{"formula": "Bi2Sb2S3Te3", "sg": "Cm", "case": "sheet, 2 layers", "xc": "PBE+D3(BJ)", "mean nearest-neighbor separation [Å]": 2.820, "out-of-plane distance between the outermost atoms [Å]": 16.98, "mean interlayer distance [Å]": 9.705}
{"formula": "tetragonal Ta2NbRu3 (110) surface", "sg": "P4/mmm", "case": "4.3 Å thick layer", "xc": "DFT (PBE)", "mean nearest-neighbor separation [Å]": 2.593, "vertical distance between the film's topmost and bottommost nuclei [Å]": 2.163, "shortest nearest-neighbor distance [Å]": 2.561}
{"formula": "monoclinic ZrTi2SnS8", "sg": "Pm", "case": "freestanding sheet, layer count 2", "xc": "PBE+D3(BJ)", "mean nearest-neighbor separation [Å]": 2.452, "out-of-plane distance between the outermost atoms [Å]": 8.867, "mean interlayer distance [Å]": 5.723}
{"formula": "2H-TaS2", "sg": "P63/mmc", "case": "sheet, 3 layers", "xc": "PBE+D3(BJ)", "mean nearest-neighbor separation [Å]": 2.470, "out-of-plane distance between the outermost atoms [Å]": 15.19, "mean interlayer distance [Å]": 6.023}